Computed values

- SrAg<sub>2</sub>Bi<sub>2</sub> (P4/nmm), (100) face, t<sub>film</sub> = 9.5 Å: DFT (PBEsol) work function φ 3.9 eV
- CaZnSn (P6<sub>3</sub>mc), (10-10) face, t<sub>film</sub> = 16.0 Å: v2-sregTM work function φ 4.2 eV
- Nb<sub>4</sub>CoAs (P4/mcc), (101) face, t<sub>film</sub> = 7.8 Å: rMS-RPBEl work function φ 3.9 eV
- HfRhAs (P-62m), (10-10) face, t<sub>film</sub> = 17.2 Å: DFT (r2SCAN) work function φ 3.7 eV
- TaMoSi, (010)-cut slab, film thickness ca. 12 Å, Miller indices {100} referred to the underlying tetragonal lattice: hybrid DFT (HSE06) work function φ 3.8 eV
- Ni<sub>2</sub>SnAs (Pmmn), (001) face, t<sub>film</sub> = 19.5 Å: DFT (r2SCAN) work function φ 4.5 eV
- Ag<sub>2</sub>Zn<sub>2</sub>Sn (P4/mbm), (100) face, t<sub>film</sub> = 7.8 Å: vdW-DF3-opt1 work function φ 4.5 eV
- Zr<sub>3</sub>Pt<sub>2</sub>PdZn<sub>3</sub> (P-62m), (10-10) face, t<sub>film</sub> = 18.6 Å: DFT (PBEsol) work function φ 4.1 eV
- In8Sn3 (C2/m), (110) surface, 4.3 Å film: DFT (PBEsol) work function φ 4.1 eV
- CsCuF<sub>3</sub> (I4/mcm), (100) face, t<sub>film</sub> = 6.5 Å: DFT (r2SCAN) work function φ 5.6 eV
- Ru2CuAl3 (Cmmm), (010) surface, 6.2 Å film: vdW-DF-cx work function φ 4.7 eV
- Pd<sub>2</sub>Te<sub>3</sub> (R-3c), (10-11) face, t<sub>film</sub> = 5.8 Å: DFT (PBEsol) work function φ 4.9 eV
- Mg5HfAu6 (C2/m), (100) surface, 13.9 Å film: DFT (r2SCAN) work function φ 4.1 eV
- NaCl-type PuBi, (110) face, t<sub>film</sub> = 6.7 Å: DFT-LDA (remark: not the ground state) work function φ 3.8 eV
- Y<sub>2</sub>PdCuAl<sub>4</sub> (Amm2), (010) face, t<sub>film</sub> = 6.4 Å: DFT (r2SCAN) work function φ 4.0 eV
- CoPt<sub>2</sub>Cu (R3m), (11-20) face, t<sub>film</sub> = 6.7 Å: hybrid DFT (HSE06) work function φ 4.6 eV